compound & space group & theory & optical absorption edge at 1 μm⁻¹ (direct transitions only) [eV] & computed absorption threshold measured from the band-gap energy [eV] & optical absorption edge at 10 μm⁻¹ (direct transitions only) [eV] & α at 589 nm (direct transitions only) [per μm] & ideal solar cell efficiency η (thickness L = 0.5 μm, direct absorption) [%] \\
\hline
C$_{10}$H$_{16}$ClNO & P2$_1$ & r2SCAN+rVV10 shifted to the HSE06 gap & 5.17 & 0.00 & 5.51 & 0.00 & 0.0 \\
K2NaNpCl6 & P21/c & r2SCAN+rVV10 shifted to the HSE06 gap & 4.99 & 1.18 & 5.09 & 0.00 & 0.0 \\
CoLiRb$_2$H$_6$ & P-3m1 & r2SCAN shifted to the HSE06 gap & 4.82 & 0.17 & 6.46 & 0.00 & 0.0 \\
MgSO$_4$ (magnesium sulphate) & Pnma & r2SCAN shifted to the HSE06 gap & 9.25 & 1.23 & 9.98 & 0.00 & 0.0 \\